Simulation summary

We ran r2SCAN+rVV10 with HSE06 band edges on I-42d CuGaSe2(110) with a Pm-3m KMgH3(110) overlayer and found that its valence offset (film less substrate) is -2.17 eV and its conduction offset (film less substrate) is 0.0798 eV.
We ran r2SCAN+rVV10 with HSE06 band edges on Imma MgB7(001) with a P21/c Ba2TiO4(010) overlayer and found that its valence offset (film less substrate) is -2.63 eV and its conduction offset (film less substrate) is 0.981 eV.
When F-43m AlSb(100) with a Pm-3m Na3OCl(100) overlayer, coincidence cell 2 is calculated with r2SCAN+rVV10 with HSE06 band edges, the valence offset (film less substrate) is -1.28 eV and the conduction offset (film less substrate) is 0.823 eV.
When Pnma YScO3(100) on Fm-3m BaF2(110) is calculated with r2SCAN+rVV10 with HSE06 band edges, the valence offset (film less substrate) is 3.02 eV and the conduction offset (film less substrate) is 0.487 eV.